{"formula": "ScCu2AlGa2", "sg": "Cccm", "xc": "PET-OMat-S (machine-learned potential)", "Debye temperature from elastic constants [K]": 404.0}
{"formula": "NbW2Ta", "sg": "Immm", "xc": "r2SCAN", "Debye temperature from elastic constants [K]": 270.5}
{"formula": "LaSn", "sg": "P2₁/m, No. 11", "xc": "PBEsol", "Debye temperature from elastic constants [K]": 229.1}
{"formula": "LaY₃Cu₄S₄Te₄", "sg": "P1, No. 1", "xc": "HSE06", "Debye temperature from elastic constants [K]": 260.8}
{"formula": "Sr₂SbNO₃", "sg": "Cmcm, No. 63", "xc": "MACE-MPA-0 (machine-learned potential)", "Debye temperature from elastic constants [K]": 439.7}
{"formula": "Na₇LiO₈", "sg": "C2/m, No. 12", "xc": "SevenNet-l3i5 (machine-learned potential)", "Debye temperature from elastic constants [K]": 412.1}
{"formula": "GaAl₂PSb₂", "sg": "Imm2, No. 44", "xc": "PBEsol", "Debye temperature from elastic constants [K]": 316.1}
{"formula": "Cs2CuNbS4", "sg": "Fddd", "xc": "PET-OMat-S (machine-learned potential)", "Debye temperature from elastic constants [K]": 148.3}
{"formula": "ZrTi₃N₂", "sg": "Amm2, No. 38", "xc": "PBEsol", "Debye temperature from elastic constants [K]": 647.3}
{"formula": "HfTaSi", "sg": "Ima2", "xc": "PBEsol", "Debye temperature from elastic constants [K]": 403.0}
{"formula": "InAl₅As₆", "sg": "C2, No. 5", "xc": "PET-OMAD-S (machine-learned potential)", "Debye temperature from elastic constants [K]": 331.7}
{"formula": "Li2SrAsH", "sg": "Cmcm", "xc": "r2SCAN", "Debye temperature from elastic constants [K]": 379.7}
{"formula": "Co₂Pt₆Cu₅Ni₃", "sg": "C2, No. 5", "xc": "EAM (force field)", "Debye temperature from elastic constants [K]": 277.6}
{"formula": "Ca₂In₃", "sg": "Fdd2, No. 43", "xc": "PBEsol", "Debye temperature from elastic constants [K]": 235.4}
{"formula": "Cs₂GeBrCl₄I", "sg": "I4mm, No. 107", "xc": "PET-OMat-S (machine-learned potential)", "Debye temperature from elastic constants [K]": 110.1}
{"formula": "NbW3Co4Ge4", "sg": "Pm", "xc": "SevenNet-0 (machine-learned potential)", "Debye temperature from elastic constants [K]": 244.4}
{"formula": "Y₆Zn₅Al", "sg": "Cmmm, No. 65", "xc": "PBEsol", "Debye temperature from elastic constants [K]": 304.9}
{"formula": "CaMg₃C₆", "sg": "Pm, No. 6", "xc": "HSE06", "Debye temperature from elastic constants [K]": 540.0}
{"formula": "Cd8La2LiZn", "sg": "Pmm2", "xc": "PET-OMAD-S (machine-learned potential)", "Debye temperature from elastic constants [K]": 190.8}
{"formula": "In₄AlP₄Sb", "sg": "Imm2, No. 44", "xc": "PET-OMat-S (machine-learned potential)", "Debye temperature from elastic constants [K]": 272.6}
{"formula": "Hf₃TiCr₂Si₄", "sg": "Amm2, No. 38", "xc": "SevenNet-0 (machine-learned potential)", "Debye temperature from elastic constants [K]": 352.9}
{"formula": "MgHfAs2", "sg": "R-3m", "xc": "PBEsol", "Debye temperature from elastic constants [K]": 304.3}
{"formula": "Ag₁₃In₂", "sg": "P1̄, No. 2", "xc": "PBEsol", "Debye temperature from elastic constants [K]": 223.0}
{"formula": "wurtz-stannite Ag2HgGeS4", "sg": "Pmn21", "xc": "MACE-MPA-0 (machine-learned potential)", "Debye temperature from elastic constants [K]": 189.7}